Simulation summary

Within DFT-LDA, Si6GeSn5 (#8) (+2.25% shear deformation between [010] and [001]) (remark: doubtful: the gap is so narrow that the bands may be crossed or inverted) is found to have a theoretical direct gap E_g,dir of 0.185 eV. Within WC, pentlandite Co9S8 is found to have a density of states within about 0.4 eV of the Fermi energy of 0.414 states/eV per atom.